Computed values

DFT-PBEsol gives BaAgAuS2 in Cmme an energy of formation of -0.92 eV per atom. r2SCAN+SOC gives In3BPSb3 in R3m an energy of formation of 0.07 eV per atom. MS-PBEl gives iron cobalt germanide (Fe$_{2}$Co$_{3}$Ge) in P$\bar{3}$m1 ([0001] axis strained by -3%, remaining dimensions unchanged) a density of states within about 0.2 eV of the Fermi level of 0.424 states/eV per atom, a spin polarisation near the Fermi level of -22.75 % and a largest spin moment on one atom of 2.950 μB. DFT (r2SCAN) predicts that indium gallium arsenide (InGa$_{5}$As$_{6}$) in P31m (ε_[11$\bar{2}$0] = +1.5%, uniaxial) has a volume of 23.8 Å³ per atom. DFT (r2SCAN) gives PdCuSc$_{2}$ intermetallic in Fm$\bar{3}$m a volume of 17.5 Å³ per atom. DFT-PBEsol predicts that tantalum niobium germanide (Ta$_{2}$NbGe$_{2}$) in P4/mbm has a density of 12.21 g/cm³, a mean distance to the nearest neighbour of 2.612 Å, a lattice constant a of 6.807 Å, a lattice constant c of 3.522 Å and a mean distance from the Ge site to its 9 nearest neighbours of 2.659 Å. hybrid DFT (HSE06) gives niobium platinum germanide (NbPt$_{2}$Ge$_{3}$) in Pm a density of states within about 0.2 eV of the Fermi level of 0.289 states/eV per atom. hybrid DFT (HSE06) gives δ-Ni$_{2}$Al$_{3}$ in P$\bar{3}$m1 ([11$\bar{2}$0] axis strained by -3%, remaining dimensions unchanged) (remark: without LO-TO splitting) a top optical phonon of 399 cm⁻¹. PET-OMat-S (machine-learned potential) predicts that gold tin antimonide (AuSnSb$_{2}$) in Cmmm (pressurized to 2 GPa) has a volume of 25.7 Å³ per atom. PET-OMat-S (machine-learned potential) gives lanthanum ruthenium telluride (La$_{2}$RuTe) in R$\bar{3}$m (remark: without LO-TO splitting) a top optical phonon of 140 cm⁻¹. r2SCANh gives Nb2FePtSn2 in I-42d (+1.5% biaxial strain in the (100) plane) a calculated band gap of 1.17 eV. r2SCAN+D4 gives calcium bismuth sulfide (CaBi$_{2}$S$_{4}$) in Cmcm a calculated smallest direct gap of 1.470 eV. hybrid DFT (HSE06) predicts that V$_{3}$Cu intermetallic in Cmmm has a calculated band gap of 0.00 eV. r2SCAN+SOC gives Co$_{2}$PdSn$_{4}$ intermetallic in R$\bar{3}$m a density of states within about 0.2 eV of the Fermi level of 0.572 states/eV per atom. DFT-PBEsol gives Sc$_{2}$CuSn intermetallic in F$\bar{4}$3m (remark: doubtful: the cell is unstable against strain in DFT) an elastic constant C11 of 17.52 GPa, an elastic constant C12 of 103.1 GPa and an elastic constant C44 of -214.5 GPa. DFT (r2SCAN) gives Ru$_{2}$NiAl$_{3}$ intermetallic in Cmmm a volume of 12.8 Å³ per atom. hybrid DFT (HSE06) gives copper gallium telluride (CuGa$_{2}$Te$_{4}$) in P$\bar{4}$2m (remark: doubtful: it includes the strain energy of another functional's geometry) an energy of formation of -0.32 eV per atom. DFT (r2SCAN) predicts that TaRu in Pnma has an electron-phonon coupling constant λ of 1.003 and an electrons' mean free path at 300 K of 2.295 nm. BEEF-vdW predicts that Mo2RuNi in P4/mmm (remark: without LO-TO splitting) has a top optical phonon of 229 cm⁻¹. DFT-PBEsol predicts that strontium yttrium scandium oxide (Sr$_{4}$YSc$_{7}$O$_{16}$) in Pm (pressurized to 8 GPa) has a calculated band gap of 3.44 eV. SevenNet-0 (machine-learned potential) gives Hf$_{2}$GaPb$_{3}$ intermetallic in P$\bar{4}$m2 (pressurized to 3 GPa) (remark: without LO-TO splitting) a top optical phonon of 168 cm⁻¹. vdW-DF3-opt1 predicts that Ti$_{4}$PdAg$_{3}$ intermetallic in P4/mmm has a density of states within about 0.2 eV of the Fermi level of 1.200 states/eV per atom. r2SCAN+rVV10 predicts that MnCaSi$_{2}$O$_{6}$ in R$\bar{3}$ has a mean electron mass of 0.41 electron masses. DFT (r2SCAN) gives Al$_{2}$ZrSr$_{2}$BaO$_{9}$ in P$\bar{3}$m1 (biaxial ε$_{∥}$ = +0.5%, (0001) plane) a density of states within about 0.4 eV of the Fermi level of 0.620 states/eV per atom, an energy relative to the unstrained cell of 0.613 meV/atom and a mean in-plane stress, positive in tension of 1.541 GPa.